## bare Al(110), recoil ejection of Al from the surface, kick along the outward normal to the Al atom, which has 11 Al-Al bonds to the surface and lies 1.28 Å below the highest atom, 0.90 nm² cell at 0 K, one trajectory after a recoil of 5.462 eV
r²SCAN molecular dynamics results
force pulling the Al back (at 65.33 fs): 1.23 eV/Å
force pulling the Al back (at 75.57 fs): 1.27 eV/Å
force pulling the Al back (at 89.58 fs): 1.18 eV/Å
force pulling the Al back (at 106.39 fs): 0.99 eV/Å
force pulling the Al back (at 123.64 fs): 0.75 eV/Å